We ran LDA on rhombohedral perovskite potassium niobate (+2% biaxial strain in the (0001) plane) and found that its energy relative to the unstrained cell is 9.595 meV/atom and its mean in-plane stress, positive in tension is 6.004 GPa.
We ran PBE on the copper indium gallium selenide Cu₂InGaSe₄ (I-4) (+3% biaxial strain in the (100) plane, other dimensions held) and found that its energy relative to the unstrained cell is 15.27 meV/atom and its mean in-plane stress, positive in tension is 3.047 GPa.
We ran PET-OMAD-S (machine-learned potential) on ScAg2Mg (Fm-3m) (-3.6% biaxial strain in the (110) plane, other dimensions held) and found that its energy relative to the unstrained cell is 30.07 meV/atom and its mean in-plane stress, positive in tension is -8.078 GPa.
We ran PBEsol on dolomite-type BaB₂TiO₆ (R-3) (+1% uniaxial strain along [0001]) and found that its energy relative to the unstrained cell is 0.111 meV/atom and its uniaxial stress, positive in tension is 0.553 GPa.
We ran PET-OMat-S (machine-learned potential) on zinc sulfide (P3m1) (-1.2% biaxial strain in the (0001) plane) and found that its energy relative to the unstrained cell is 2.754 meV/atom and its mean in-plane stress, positive in tension is -1.839 GPa.
We ran PET-MAD-S 1.6 (machine-learned potential) on Ge2Sb2Te5 (Cm) (+3% uniaxial strain along [001]) and found that its energy relative to the unstrained cell is 4.188 meV/atom and its uniaxial stress, positive in tension is 1.358 GPa.
When the mercury zinc telluride Hg₂ZnTe₃ (Imm2) (-0.75% uniaxial strain along [100]) is calculated with MACE-MPA-0 (machine-learned potential), the energy relative to the unstrained cell is 0.262 meV/atom and the uniaxial stress, positive in tension is -0.325 GPa.
When WMo₃S₆Se₂ (P3m1) (+4.5% biaxial strain in the (0001) plane) is calculated with PBE+D3(BJ), the energy relative to the unstrained cell is 54.42 meV/atom and the mean in-plane stress, positive in tension is 10.27 GPa.